First-principles data

interface of GaSb0.4375As0.5625 with Ga0.5In0.5P, coherently strained to (001)-oriented GaAs | HSE06 with spin–orbit coupling | electron barrier from the first layer into the second: 0.0290 eV | hole barrier from the first layer into the second: 1.05 eV | calculated first layer's gap: 0.866 eV | calculated second layer's gap: 1.94 eV
In0.5Ga0.5As0.9375P0.0625/In0.4375Al0.5625As on InP(001) | HSE06 with spin–orbit coupling | electron barrier from the first layer into the second: 0.563 eV | hole barrier from the first layer into the second: 0.267 eV | calculated first layer's gap: 0.698 eV | calculated second layer's gap: 1.53 eV
AgNbO3/NaSbO3 on AgNbO3(001) | a dielectric-dependent hybrid with spin–orbit coupling (remark: this method failed a lab check: barrier for electrons) | electron barrier from the first layer into the second: -0.570 eV
interface of PbTi0.75Zr0.25O3 with KNbO3, coherently strained to (001)-oriented Ba0.5Pb0.5TiO3 | a dielectric-dependent hybrid with spin–orbit coupling (remark: this method failed a lab check: barrier for electrons) | electron barrier from the first layer into the second: -0.426 eV
interface of Ge0.78125Si0.21875 with Si, coherently strained to (001)-oriented Si | HSE06 with spin–orbit coupling | electron barrier from the first layer into the second: -0.287 eV | hole barrier from the first layer into the second: 0.820 eV | calculated first layer's gap: 0.590 eV | calculated second layer's gap: 1.12 eV
InAs/AlSb on AlAs0.25Sb0.75(110) | HSE06 with spin–orbit coupling | electron barrier from the first layer into the second: 1.17 eV | hole barrier from the first layer into the second: -0.297 eV | calculated first layer's gap: 0.330 eV | calculated second layer's gap: 1.20 eV; vs measured: the interface of AlSb with InAs: conduction band offset 1.35 eV (AlSb's edge is the higher, InAs Gamma minimum to AlSb X minima); the interface of InAs with AlSb: valence band offset 0.11 eV (AlSb's edge is the higher, 300 K)
interface of Ge with GaSb0.3125As0.6875, coherently strained to (110)-oriented Ge | HSE06 with spin–orbit coupling (remark: this method failed a lab check: barrier for electrons) | electron barrier from the first layer into the second: 0.103 eV
interface of GaSb0.3125As0.6875 with AlAs, coherently strained to (001)-oriented AlAs0.875Sb0.125 | HSE06 with spin–orbit coupling | electron barrier from the first layer into the second: 0.0927 eV | hole barrier from the first layer into the second: 0.944 eV | calculated first layer's gap: 0.862 eV | calculated second layer's gap: 1.90 eV
In0.75Al0.25As/In0.1875Al0.8125As0.25Sb0.75 on In0.875Al0.125As(001) | HSE06 with spin–orbit coupling | electron barrier from the first layer into the second: 1.01 eV | hole barrier from the first layer into the second: -0.335 eV | calculated first layer's gap: 0.766 eV | calculated second layer's gap: 1.44 eV
interface of AlSb0.25P0.75 with Ga0.875In0.125P, coherently strained to (001)-oriented AlAs0.0625P0.9375 | HSE06 with spin–orbit coupling | electron barrier from the first layer into the second: 0.625 eV | hole barrier from the first layer into the second: 0.364 eV | calculated first layer's gap: 1.20 eV | calculated second layer's gap: 2.19 eV
interface of Ga0.5625In0.4375As with In0.1875Al0.8125As0.75Sb0.25, coherently strained to (001)-oriented In0.82Al0.18As | HSE06 with spin–orbit coupling | electron barrier from the first layer into the second: 0.932 eV | hole barrier from the first layer into the second: 0.175 eV | calculated first layer's gap: 0.358 eV | calculated second layer's gap: 1.47 eV
interface of β-Al0.5In0.25Ga1.25O3 with β-Al1.5In0.25Ga0.25O3, coherently strained to (010)-oriented β-Al0.75Ga1.25O3 | a dielectric-dependent hybrid with spin–orbit coupling | electron barrier from the first layer into the second: 0.785 eV | calculated first layer's gap: 5.24 eV | calculated second layer's gap: 6.35 eV
interface of Hg0.375Zn0.625S0.25Te0.75 with MgS, coherently strained to (110)-oriented Zn0.5625Cd0.4375Se | HSE06 with spin–orbit coupling | electron barrier from the first layer into the second: 0.731 eV | hole barrier from the first layer into the second: 2.31 eV | calculated first layer's gap: 0.993 eV | calculated second layer's gap: 4.03 eV
interface of In0.5Al0.25Ga0.25As with GaSb0.9375As0.0625, coherently strained to (001)-oriented InP | HSE06 with spin–orbit coupling | electron barrier from the first layer into the second: 0.601 eV | hole barrier from the first layer into the second: -0.926 eV | calculated first layer's gap: 1.01 eV | calculated second layer's gap: 0.688 eV
interface of In0.125Ga0.875As0.6875P0.3125 with Al0.5In0.5P, coherently strained to (001)-oriented GaAs | HSE06 with spin–orbit coupling | electron barrier from the first layer into the second: 0.111 eV | hole barrier from the first layer into the second: 0.649 eV | calculated first layer's gap: 1.44 eV | calculated second layer's gap: 2.20 eV
interface of Cd0.3125Hg0.6875Te with Hg0.375Cd0.625Se0.5625Te0.4375, coherently strained to (001)-oriented CdTe | HSE06 with spin–orbit coupling | electron barrier from the first layer into the second: 0.0153 eV | hole barrier from the first layer into the second: 0.295 eV | calculated first layer's gap: 0.105 eV | calculated second layer's gap: 0.416 eV
interface of Cd0.6875Zn0.3125Se with Mg0.875Zn0.125Se, coherently strained to (001)-oriented InP | HSE06 with spin–orbit coupling | electron barrier from the first layer into the second: 0.940 eV | hole barrier from the first layer into the second: 0.800 eV | calculated first layer's gap: 1.56 eV | calculated second layer's gap: 3.30 eV
interface of Si with Sn0.03125Ge0.96875, coherently strained to (110)-oriented Si0.9375Ge0.0625 | HSE06 with spin–orbit coupling | electron barrier from the first layer into the second: 0.0887 eV | hole barrier from the first layer into the second: -1.12 eV | calculated first layer's gap: 1.11 eV | calculated second layer's gap: 0.0755 eV
interface of GaN with Ga0.8125Al0.1875N, coherently strained to (0001)-oriented GaN | HSE06 with spin–orbit coupling | electron barrier from the first layer into the second: 0.202 eV | calculated first layer's gap: 3.22 eV | calculated second layer's gap: 3.57 eV
interface of β-Ga2O3 with β-Ga1.75Al0.25O3, coherently strained to (−201)-oriented β-Ga1.75Al0.25O3 | a dielectric-dependent hybrid with spin–orbit coupling | electron barrier from the first layer into the second: 0.192 eV | calculated first layer's gap: 5.12 eV | calculated second layer's gap: 5.31 eV
interface of ZnTe with MgTe0.25Se0.75, coherently strained to (001)-oriented Zn0.5625Cd0.4375Se | HSE06 with spin–orbit coupling | electron barrier from the first layer into the second: -0.468 eV | hole barrier from the first layer into the second: 1.25 eV | calculated first layer's gap: 2.02 eV | calculated second layer's gap: 2.80 eV
interface of Zn0.3125Hg0.6875Te with MgTe, coherently strained to (001)-oriented CdTe | HSE06 with spin–orbit coupling | electron barrier from the first layer into the second: 1.72 eV | hole barrier from the first layer into the second: 1.04 eV | calculated first layer's gap: 0.176 eV | calculated second layer's gap: 2.93 eV
interface of Ga0.8125In0.1875Sb with In0.1875Al0.8125As0.1875Sb0.8125, coherently strained to (001)-oriented In0.1875Al0.8125As0.1875Sb0.8125 | HSE06 with spin–orbit coupling | electron barrier from the first layer into the second: 0.569 eV | hole barrier from the first layer into the second: 0.483 eV | calculated first layer's gap: 0.404 eV
interface of Cd0.8125Zn0.1875Se with ZnTe, coherently strained to (001)-oriented Zn0.125Cd0.875Se | HSE06 with spin–orbit coupling | electron barrier from the first layer into the second: 1.33 eV | hole barrier from the first layer into the second: -0.815 eV | calculated first layer's gap: 1.48 eV | calculated second layer's gap: 1.99 eV
interface of Cd0.3125Zn0.6875Se with ZnTe0.25Se0.75, coherently strained to (001)-oriented Zn0.75Cd0.25Se | HSE06 with spin–orbit coupling | electron barrier from the first layer into the second: 0.389 eV | hole barrier from the first layer into the second: -0.355 eV | calculated first layer's gap: 1.91 eV | calculated second layer's gap: 1.94 eV
interface of GaSb0.625P0.375 with Al0.5625In0.4375P, coherently strained to (001)-oriented GaAs | HSE06 with spin–orbit coupling | electron barrier from the first layer into the second: -0.197 eV | hole barrier from the first layer into the second: 1.45 eV | calculated first layer's gap: 0.919 eV | calculated second layer's gap: 2.18 eV
interface of Ga0.75Al0.25As with GaSb0.125As0.875, coherently strained to (001)-oriented GaAs | HSE06 with spin–orbit coupling | electron barrier from the first layer into the second: -0.205 eV | hole barrier from the first layer into the second: -0.362 eV | calculated first layer's gap: 1.62 eV | calculated second layer's gap: 1.06 eV
interface of Ga0.875In0.125As with In0.0625Al0.4375Ga0.5As0.375P0.625, coherently strained to (001)-oriented Ga0.875In0.125As | HSE06 with spin–orbit coupling | electron barrier from the first layer into the second: 0.319 eV | hole barrier from the first layer into the second: 0.395 eV | calculated first layer's gap: 1.05 eV | calculated second layer's gap: 1.77 eV
interface of Ga0.5625In0.4375As with AlSb0.375As0.625, coherently strained to (001)-oriented In0.82Al0.18As | HSE06 with spin–orbit coupling | electron barrier from the first layer into the second: 0.840 eV | hole barrier from the first layer into the second: 0.169 eV | calculated first layer's gap: 0.358 eV | calculated second layer's gap: 1.37 eV
interface of PbTiO3 with SrSnO3, coherently strained to (001)-oriented GdScO3 | a dielectric-dependent hybrid with spin–orbit coupling (remark: this method failed a lab check: barrier for electrons) | electron barrier from the first layer into the second: 0.231 eV
GaAs0.8125P0.1875/In0.1875Al0.8125As0.0625P0.9375 on GaAs(001) | HSE06 with spin–orbit coupling | electron barrier from the first layer into the second: -0.241 eV | hole barrier from the first layer into the second: 0.765 eV | calculated first layer's gap: 1.46 eV | calculated second layer's gap: 1.98 eV
interface of Ga0.125In0.875As with GaSb0.75As0.25, coherently strained to (001)-oriented In0.375Al0.625As | HSE06 with spin–orbit coupling | electron barrier from the first layer into the second: 0.829 eV | hole barrier from the first layer into the second: -0.535 eV | calculated first layer's gap: 0.376 eV | calculated second layer's gap: 0.670 eV